Computed values

Q: What does GGA-PBE give for AuCa in I4₁/amd?
A: The net spin moment is 0.0 μB/atom.

Q: What does r2SCAN+U, scaled to measurement give for layered perovskite ZnK₂F₄?
A: The photoluminescence (PL) emission energy of divalent manganese from r2SCAN with a Hubbard U correction is 2.03 eV.

Q: What does r²SCAN give for Na₃LiC₂O₆ in C2/m?
A: The cell volume per atom is 10 Å³/atom.

Task: estimate the r²SCAN result for the (011) surface plane of ThAcB₂C₂ in P2/m.
Answer: work function φ 2.2 eV

Task: estimate the r2SCAN+rVV10 result for HfTlTeSe in P3m1.
Answer: net spin moment 0.0 μB/atom

Q: What does HSE give for BaHI in P4/nmm?
A: The calculated band-gap energy is 3.7 eV.

Q: What does RPBE give for the (112̄1) surface plane of PbAgLa in P6̄2m?
A: The DFT-RPBE NH₃ dissociation barrier starting from the gas-phase molecule is 0.34 eV, the DFT-RPBE NH₃ dissociation barrier relative to the adsorbed molecule is 1.11 eV, the DFT-RPBE transition state energy for dissociative chemisorption of NH₃ is 0.34 eV, the ΔE_ads of undissociated NH₃ at the RPBE level is -0.77 eV and the dissociative chemisorption energy of NH₃ with fragments on neighbouring sites at the RPBE level is -0.42 eV.

Q: What does r2SCAN+rVV10 give for the (0001) surface plane of YTlTe₂ in P3̄m1?
A: The specific surface energy is 0.3 J/m².